DFT results

At the HSE03 level, a neutral O monovacancy in Ba$_{2}$SnTiO$_{6}$ (space group Fm$\bar{3}$m) (40-site supercell) shows a computed widest gap near the Fermi level of 2.344 eV and a computed gap between filled and empty levels of 2.344 eV.